Task: estimate the DFT-r2SCAN result for ThSiH in Cmcm.
Answer: reflectance (450 nm) 43 %, reflectance (550 nm) 46 %, reflectance (633 nm) 51 % and reflectance (650 nm) 53 %

Task: estimate the DFT-r2SCAN result for Y4AgGa3 in P4/mmm.
Answer: reflectance (450 nm) 54 %, reflectance (550 nm) 55 %, reflectance (633 nm) 60 % and reflectance (650 nm) 60 %

Task: estimate the DFT-r2SCAN result for Mg₂Pt₅In in Pbam, no. 55.
Answer: reflectance (450 nm) 62 %, reflectance (550 nm) 68 %, reflectance (633 nm) 69 % and reflectance (650 nm) 68 %

Task: estimate the DFT-r2SCAN result for Ru₂Si in C2/m, no. 12.
Answer: reflectance (450 nm) 62 %, reflectance (550 nm) 59 %, reflectance (633 nm) 59 % and reflectance (650 nm) 58 %